First-principles data

formula, symmetry, functional, result
Na₃Tl₂RuO₆, C2/m, r2SCAN, states at Fermi level with spin-orbit coupling 0.21 per eV per atom
C₁₀H₆CuN₄O₄, P2₁/c, r²SCAN+rVV10, effective density of valence states at 300 K 4.5e+20 per cm³; distance to the next valence band of its spin 0.00 eV; distance to the valence top of the other spin 0.67 eV
Zn2CrO4, Imma, r²SCAN+U, plasma frequency 1.29 eV; rms Fermi velocity 2.03 ×10⁵ m/s; resistivity times mean free path 62.7 ×10⁻¹⁶ Ω m²; lowest plasma frequency 0.91 eV; highest plasma frequency 1.60 eV; resistivity times mean free path along best axis 44.2 ×10⁻¹⁶ Ω m²
La₃Ga₃Ge, Imm2, r2SCAN, plasma frequency 2.60 eV; rms Fermi velocity 3.34 ×10⁵ m/s; resistivity times mean free path 26.0 ×10⁻¹⁶ Ω m²; lowest plasma frequency 1.74 eV; highest plasma frequency 3.52 eV; resistivity times mean free path along best axis 14.2 ×10⁻¹⁶ Ω m²